DFT results

crystal, symmetry, system, functional, remark, electron affinity (EA) [eV], expt.
MgO, Fm-3m, "(001) surface, 17.0 Å film", PBE, -, 1.6, MgO (Fm-3m): electron affinity = 1.2 eV
LiOH, P4/nmm, "sheet, 3 layers", r2SCAN+D4, -, 0.6, -
SnBiSbSe4, -, sheet, revPBE, doubtful, 5.2, -
CdI2-type MgBr2, P-3m1, "sheet, 2 layers", r2SCAN+D3(BJ), -, 2.2, -
CaCuP, P63/mmc, "(11-20) surface plane, t_film = 6.0 Å", PBE, -, 3.6, -
ScAlN2, P3m1, "(11-20) surface, 8.3 Å film", PBE, -, 2.2, -
TiSSe, P63mc, "sheet, 4 layers", r2SCAN+rVV10, doubtful, 5.8, -
ordered GaP0.4As0.6, R3m, "(11-20) surface plane, t_film = 3.9 Å", PBEsol+D3, -, 3.6, -